Crystal; Space group; System; Method; Ionization potential [eV]
anti-Ruddlesden–Popper Ba4As2O; -; (101) surface, top layer BaO, then Ba, from the bulk band edges; hybrid DFT (HSE06); 2.22
BiCuPtS3; P212121; (010) surface, ending in BiCuPtS3 over BiCuPtS3, from the bulk band edges; hybrid DFT (HSE06); 5.69
MnFeSi2O6; C2/c; (001) surface, ending in O over O and O, from the bulk band edges; hybrid DFT (HSE06); 5.95
BaFe2(P2O7)2; P-1; (001) surface, top layer O, then PO, from the bulk band edges; hybrid DFT (HSE06); 10.88
CaAl2Si2-type BaMg2As2; -; (10-11) surface, top layer Mg, then As, from the bulk band edges; r2SCAN+rVV10; 3.79
RbAg3Te2; C2/m; (010) surface, ending in RbAg3Te2 over RbAg3Te2, from the bulk band edges; hybrid DFT (HSE06); 4.55
KAgF4; I4/mcm; (112) surface, top layer F, then 2 F, from the bulk band edges; hybrid DFT (HSE06); 9.93
chalcopyrite BeSnAs2; -; (101) surface, top layer Sn, then As, from the bulk band edges; DFT (r2SCAN); 4.98
BaSiF6; R-3m; (11-20) surface, top layer 2 F, then BaSiF2, from the bulk band edges; DFT (r2SCAN); 9.30
tetragonal In2S3; -; (110) surface, top layer a half layer of In3S6, then In, from the bulk band edges; hybrid DFT (HSE06); 6.97
TaRuAs; F-43m; (110) surface, top layer TaRuAs, then TaRuAs, from the bulk band edges; DFT (r2SCAN); 4.27
Ba3Cu2O5; Immm; (114) surface, top layer Cu, then BaO, from the bulk band edges; hybrid DFT (HSE06); 4.81